| formula | space group | method | result |
|---|---|---|---|
| Al2 La1 | P63/mmc, no. 194 | r²SCAN | mean Bader charge on lanthanum atoms 1.09 e; mean Bader charge on aluminum atoms -0.55 e |
| Ba1 O8 Sr1 W2 | I-4m2, no. 119 | r²SCAN | cell volume per atom 18.1 Å3/atom |